Calculated properties

orthorhombic NbCoSi (No. 62) was studied in TM, where its DOS near E$_{F}$ (about ±0.4 eV) equals 0.509 states/eV per atom.
Within r2SCAN, the point defect Si$_{\mathrm{Al}}$ in cubic Sc$_{6}$Al$_{2}$CO (No. 225) (1 in every 8 substituted) is found to have a DOS near E$_{F}$ (about ±0.4 eV) of 0.478 states/eV per atom.
The point defect Vac$_{\mathrm{Pd}}^{0}$ (site 2 of 3) in tetragonal Ba$_{2}$ScPd$_{4}$Sb$_{3}$ (No. 115) (30-atom host supercell) was studied in PBEsol, where its DOS near E$_{F}$ (about ±0.4 eV) equals 0.561 states/eV per atom.
The point defect Vac$_{\mathrm{Mg}}^{0}$ (site 2 of 3) in monoclinic Mg$_{9}$LaY$_{2}$ (No. 12) (36-atom host supercell) was studied in OFR2, where its DOS near E$_{F}$ (about ±0.4 eV) equals 0.905 states/eV per atom.
Within r2SCAN, the point defect Hf$_{\mathrm{Nb}}$ in rhombohedral Cr$_{2}$TaNbC$_{4}$ (No. 166) (1 in every 4 substituted) is found to have a DOS near E$_{F}$ (about ±0.4 eV) of 0.374 states/eV per atom, a spin polarization around the Fermi energy of 23.53 % and a max. atomic spin moment m$_{s}$ of 2.191 μB.
A neutral Zr vacancy (site 3 of 3) in Hf2Zr5C7 (R-3m) (42-atom cell) was studied in r2SCAN+SOC, where its DOS near E$_{F}$ (about ±0.4 eV) equals 0.261 states/eV per atom.
The point defect Al$_{\mathrm{Mo}}$ in trigonal MoP (No. 156) (1 in every 18 substituted) was studied in r2SCAN+SOC, where its DOS near E$_{F}$ (about ±0.4 eV) equals 0.381 states/eV per atom.
The point defect W$_{\mathrm{Ta}}^{0}$ in monoclinic TaWO$_{4}$ (No. 8) (36-atom host supercell) was studied in r2SCAN, where its DOS near E$_{F}$ (about ±0.4 eV) equals 0.255 states/eV per atom.
tetragonal MgScIrPt (No. 99) was studied in r2SCAN, where its DOS near E$_{F}$ (about ±0.4 eV) equals 0.234 states/eV per atom.
orthorhombic Zr$_{2}$Ru$_{3}$PdSi$_{3}$ (No. 38) was studied in HSE12s, where its DOS near E$_{F}$ (about ±0.4 eV) equals 0.432 states/eV per atom.
The point defect Hf$_{\mathrm{Ru}}^{0}$ (next to 6 Hf, 6 Ru and 2 Ta) in orthorhombic Hf$_{5}$TaRu$_{6}$ (No. 71) (24-atom host supercell) was studied in SCAN+rVV10, where its DOS near E$_{F}$ (about ±0.4 eV) equals 0.422 states/eV per atom.
The point defect Sb$_{\mathrm{Cr}}$ in α-Cr (1 in every 32 substituted) was studied in r2SCAN, where its DOS near E$_{F}$ (about ±0.4 eV) equals 0.650 states/eV per atom.